Simulation summary

vdW-DF3-opt2 gives orthorhombic tin selenide (Pnma) a density of 6.07 g/cm³ and an energy above competing phases of -93 meV/atom. In the lab, it shows a density of 6.17 g/cm³ (273 K).

r2SCAN+rVV10 predicts that the (10-1) surface of AgTe2 (C2/m) has a work function of 4.71 eV.